Simulation summary

1. reaction Mo(CH2CHCH2)Cp(CO)2* → Mo(CH2CHCH2)(CO)2* + (Cp)* on Mo(321) precovered with 1.8 CH2CHCH2 per nm², simulation cell of 1.67 nm² in the surface plane: r2SCAN+rVV10//rev-vdW-DF2 (remark: the same calculation in rev-vdW-DF2 missed its lab check on clean surfaces' barriers; the layer rearranges into a higher form than its reference, and a lower one may exist; an adsorbate's ring lies on the surface, and has nearly left its metal; the search may have missed a lower arrangement of the layer) intrinsic activation energy of the surface step, from the adsorbed reactant 0.69 eV
2. reaction Rh(CH2CHCHCH2)(Cp)* → Rh(CH2CHCHCH2)* + (Cp)* on Rh(111) precovered with 5.7 NH per nm², simulation cell of 1.57 nm² in the surface plane: RPBE//rev-vdW-DF2 (remark: an adsorbate's ring lies on the surface, and has nearly left its metal; an adsorbed state may be short-lived; the reactant is unbound in this method, so this means little) intrinsic activation energy of the surface step, from the adsorbed reactant 0.06 eV
3. reaction Ru(PhEt)(chd)* → Ru(chd)* + PhEt* on Ru(0001) precovered with 7.5 CO per nm², 1.59 nm² cell, PhEt: ethylbenzene, chd: 1,3-cyclohexadiene: optB88-vdW//rev-vdW-DF2 (remark: the same calculation in rev-vdW-DF2 missed its lab check on clean surfaces' barriers; DFT didn't follow the whole path; the saddle is mainly another motion than the bond's breaking) intrinsic activation energy of the surface step, from the adsorbed reactant 1.27 eV
4. the reaction CH3CH2I* → CH2CH2I* + H* on Ir(111) precovered with 7.8 Cl per nm², 1.03 nm² cell: RPBE//rev-vdW-DF2 (remark: the barrier may be too high, as the path starts above the reactants' lowest state; the layer rearranges into a higher form than its reference, and a lower one may exist; the search may have missed a lower arrangement of the layer; the reactant is unbound in this method, so this means little) intrinsic activation energy of the surface step, from the adsorbed reactant 1.26 eV
5. the reaction Ru(cyclo[CCHCHCHCHCH])(chd)* → Ru(chd)* + cyclo[CCHCHCHCHCH]* on Al/Ru-terminated RuAl(110), chd: 1,3-cyclohexadiene: r2SCAN+rVV10//rev-vdW-DF2 (remark: the same calculation in rev-vdW-DF2 missed its lab check; an adsorbate's ring lies on the surface, and has nearly left its metal; the slab's lower magnetic state isn't used) intrinsic activation energy of the surface step, from the adsorbed reactant 1.37 eV